Calculated properties

With r²SCAN, we obtain for a tellurium-on-arsenic substitution (Te_{As}) (site 3 of 3) in Al5BN3As3 in P3m1, #156 (sublattice concentration 1/12) a substitutional energy of 1.60 eV. Calculations on the (010) facet of lanthanum silver fluoride La2AgF8 in C2/m, #12 (thickness t = 5.6 Å) with WC yield an E_vac − EF of 5.70 eV. With TM, we obtain for the (100) facet of magnesium molybdenum silicide MgMo2Si2 in P4/mbm, #127 (thickness t = 13.2 Å) an E_vac − EF of 4.33 eV. Calculations on a neutral strontium-site vacancy (V_{Sr}) (14-fold site) in Sr-Ag compound Sr3Ag2 in R-3, #148 (calculated in a cell of 30 atoms) with vdW-DF-C09 yield an average DOS within approximately ±0.4 eV of the Fermi level of 0.645 states/eV per atom.